Calculated properties

Within DFT-r2SCAN, Hf2 N2 Ni1 (P-3m1, no. 164) is found to have a D_calc of 10.33 g/cm^3, an energy relative to the most stable decomposition products of 532 meV/atom, a cohesion energy of 6.42 eV per atom and a DOS(EF) of 0.32 per eV per atom.
Mg1 S4 Sc2 (Fd-3m, no. 227) was studied in r²SCAN+rVV10, where its D_calc equals 2.68 g/cm^3, its energy relative to the most stable decomposition products equals -6 meV/atom and its cohesion energy equals 5.29 eV per atom.
changchengite (BiIrS) was studied in r²SCAN+rVV10, where its modulus of elasticity in shear equals 84 GPa and its Young's modulus equals 211 GPa.
Li1 Mo2 O8 Sm1 (P2/c, no. 13) was studied in DFT-r2SCAN, where its bulk modulus B equals 87 GPa.
Within r²SCAN+rVV10, La4Bi3 (I-43d) is found to have a cell volume per atom of 34.3 Å³/atom.
diamond cubic Si (Fd-3m, no. 227) was studied in DFT-HSE06, where its net magnetic moment μ equals 0.00 μB per atom.
Within derived from AMSET without the carriers' screening of phonons (r²SCAN's bands fitted to HSE06's, with spin-orbit coupling), and from the phonons' Boltzmann equation (r²SCAN+rVV10), stannite-type Cu2ZnGeS4 is found to have a figure of merit zT at 600 K and optimal electron doping, with κl scaled from its 300 K value of 0.117.
As2 In2 Sr1 (P2/m, no. 10) was studied in AMSET without the carriers' screening of phonons (r²SCAN's bands fitted to HSE06's, with spin-orbit coupling), where its Fröhlich scattering fraction for electrons in the impurity-free crystal at 600 K equals 97 %, its ratio of the maximum n-type power factor along the best axis to the worst-axis power factor at the same carrier concentration (AMSET, 600 K) equals 3.2, its AMSET power factor at 600 K and optimal electron doping along the most favourable axis equals 10.0 μW/(cm K²), its n-type electrical conductivity from AMSET at a carrier density of 10¹⁹ cm⁻³ and T = 600 K equals 254 S/cm and its AMSET carrier mobility at an n-type doping level of 10¹⁹ cm⁻³ and T = 600 K equals 158 cm2/V·s.
Within r²SCAN+rVV10, Pd1 Sc2 (Fd-3m, no. 227) is found to have a formation energy per atom of -0.66 eV per atom.
Within DFT-r2SCAN, SrRu2Ge2 (I4/mmm) is found to have a computed band-gap energy of 0.00 eV.
Within r²SCAN+rVV10, Zn2GeTe4 (I-42m) is found to have a formation energy per atom of -0.31 eV per atom.
Measurements on HgIn2Te4 (I-4) find a density of 6.3 g/cm³ (defect chalcopyrite (uncertain)). Within r²SCAN+rVV10, defect chalcopyrite HgIn2Te4 is found to have a D_calc of 6.35 g/cm^3, an energy relative to the most stable decomposition products of -16 meV/atom and a cohesion energy of 2.67 eV per atom.
Li4Ni3Mn(PO4)4 (Pm) was studied in r²SCAN+U, where its formation energy per atom equals -2.33 eV per atom.
Al1 Se1 (P63/mmc, no. 194) was studied in strained cells' levels (r²SCAN, without spin-orbit coupling), where its conduction-band deformation potential equals 2.7 eV.
InAlSeS2 (Cmc21) was studied in DFT-HSE06, where its computed smallest direct band-gap energy Eg,dir equals 2.93 eV, its computed E_gap with SO coupling equals 2.78 eV, its D_calc equals 3.70 g/cm^3 and its energy relative to the most stable decomposition products equals 38 meV/atom.
Within HSE06 with spin-orbit coupling, Al1 Cu1 Hg2 Se4 (I-42m, no. 121) is found to have a computed band-gap energy of 0.78 eV.